Calculated properties

GW (G0W0 from HSE06) gives LiRhSi2O6 [R3, no. 146] a computed minimum direct band gap of 5.657 eV.

r2SCAN+D3(BJ) gives Hf2ZrNbS8 [P3m1, no. 156] (pressurized to 6 GPa) a DOS near EF (about ±0.4 eV) of 0.220 states/eV per atom.